Simulation summary

methylated amorphous SiO₂ with 2.8 × 10¹⁴ Si-CH₃/cm² and 1.4 × 10¹⁴ OH/cm² (SiOCH model), reaction OH* + Hthd → thd* + H2O (Hthd = 2,2,6,6-tetramethyl-3,5-heptanedione (enol)), 1.45 nm² surface unit cell
functional: HSE06-D3(BJ)//r2SCAN+rVV10
remark: r2SCAN+rVV10 missed its lab check on barriers; a higher saddle may lie on the way; one patch of a glass that a learned potential made; the slab may have a lower form
barrier height measured from the adsorbed state: 2.02 eV
ETS relative to the separated reactants: 0.86 eV